Simulation summary

Compound, Space group, System, Functional, Energy of formation [eV per atom], lab value
tetragonal Cl4Cs2Pt, "P4/mmm, No. 123", -, r2SCAN+rVV10, -1.65, -
triclinic CoLi2NiO4, "P-1, No. 2", -, r2SCAN+U, -1.60, -
FeSnO2F2, Cmmm, -, r2SCAN+U, -2.21, -
hexagonal I6MnRe, "P-62m, No. 189", -, r2SCAN+U+rVV10, -0.30, -
trigonal As2Cl9Cs3, "P-3m1, No. 164", -, r2SCAN+rVV10, -1.61, -
monoclinic Cl2Pd, "C2/m, No. 12", -, r2SCAN+rVV10, -0.67, Cl2Pd (phase not stated): formation enthalpy = -171.5 kJ/mol (298 K)
LiCo2O3, C2/m, -, r2SCAN+U, -1.50, -
monoclinic FLiO2V, "Cc, No. 9", -, r2SCAN+rVV10, -2.79, -
hexagonal BNi3W2, "P63/mmc, No. 194", treated as non-magnetic, DFT (r2SCAN), -0.01, -
monoclinic Se2Te, "C2/m, No. 12", -, r2SCAN+D4, 0.01, -
rhombohedral LaO2Rb, "R-3m, No. 166", -, r2SCAN+rVV10, -2.88, -
K4PdP2Br2, Cmcm, -, r2SCAN+rVV10, -1.17, -
orthorhombic AsCo2NSr, "Cmcm, No. 63", -, DFT (r2SCAN), -0.49, -
monoclinic HfLuO6Ta, "Pc, No. 7", -, DFT (PBE), -3.26, -
K5NiGe2O8, P-1, -, r2SCAN+U, -1.76, -
rhombohedral Ni3Pt2Th, "R3m, No. 160", -, DFT (r2SCAN), -0.57, -
monoclinic MnO4W, "P2/c, No. 13", -, r2SCAN+U+rVV10, -2.26, "formation enthalpy = -312 kcal/mol (huebnerite, 298 K)"
γ′-Co3Nb, -, -, DFT (r2SCAN), 0.00, "Co3Nb (phase not stated): formation enthalpy = -14.1 kcal/mol, or -0.153 eV/atom (298 K)"
tetragonal BRe2, "I4/mcm, No. 140", -, DFT (r2SCAN), -0.20, -
cubic MoNaS2, "F-43m, No. 216", -, DFT (r2SCAN), -0.98, -
FeThI5Br, P1, -, r2SCAN+U, -1.11, -
BaThPb2, Fm-3m, -, r2SCAN+rVV10, -0.33, -
triclinic ordered AuI0.25Cl1.75, "P1, No. 1", -, DFT (r2SCAN), -0.35, -
monoclinic O4RhV, "P2/c, No. 13", -, DFT (r2SCAN), -1.83, -